Cd1 Pb1 Se3 Sn1 (I4mm, no. 107) (P = 8 GPa) was studied in PET-MAD-S 1.6 (machine-learned potential), where its volume equals 23.8 Å³ per atom.